At the DFT-r2SCAN level, the (11-20) facet of Ba-Ni-Sn compound BaNiSn2 in R-3m, rhombohedral (8.7 Å thin film) shows a work function φ of 3.33 eV.
At the DFT (LDA) level, the (110) facet of Sc-Ag-Zn-Al compound ScAgZnAl in F-43m, cubic (9.1 Å thin film) shows a work function φ of 4.42 eV.
According to SG4, the (100) facet of lead tin selenide PbSn4Se5 in C2/m, monoclinic (18.3 Å thin film) (remark: doubtful: the cells may differ in a second way, such as a distortion that only some of them made, so their differences needn't come from the stated change) has a work function φ of 4.42 eV.
At the r²SCAN+SOC level, the (100) surface of BaIrRhP2 in I-4m2 (5.9 Å film) (remark: doubtful: the cells may differ in a second way, such as a distortion that only some of them made, so their differences needn't come from the stated change) shows a work function φ of 4.06 eV.
According to DFT-PBEsol, the (010) facet of Co-Zn-Sn compound CoZnSn in Ama2, orthorhombic (8.1 Å thin film) has a work function φ of 4.45 eV.
At the DFT-r2SCAN level, the (110) facet of Nb-V-Ru compound NbVRu2 in P4/mmm, tetragonal (8.2 Å thin film) shows a work function φ of 4.67 eV.
At the DFT-PBEsol level, the (100) facet of La-Ni-Zn compound La2Ni2Zn in Immm, orthorhombic (8.6 Å thin film) shows a work function φ of 3.01 eV.
According to DFT-PBEsol, the (100) facet of Hf-Pt compound HfPt7 in I4/mmm, tetragonal (3.9 Å thin film) has a work function φ of 5.39 eV.
According to DFT-HSE06, the (110) facet of Sc-Pt-Ag-Zn compound ScPtAgZn in F-43m, cubic (9.0 Å thin film) has a work function φ of 4.04 eV.
According to DFT (LDA), the (10-10) surface of Sc3Pt2 in P-3m1 (3.9 Å film) has a work function φ of 3.71 eV.
At the HSE12 level, the (100) surface of SrMgAu5 in I-4m2 (3.6 Å film) shows a work function φ of 4.62 eV.
According to DFT (LDA), a (101)-oriented film of Nb-Pd compound NbPd (roughly 9 Å in thickness, corresponding to a {111} face of the cubic parent) has a work function φ of 5.07 eV.